DFT results

Crystal, Symmetry, Functional, Mean electron mass [electron masses]
monoclinic Cd₂Hg₂ZnS₅, Cm, HSE06, 0.13
orthorhombic ZrGeS₃Se, Cmc2₁, r2SCAN+rVV10, 0.60
NaBa2SbO, P4/mmm, MGGAC, 0.18
rhombohedral Sr₂AgP, R3̄m, LAK, 0.31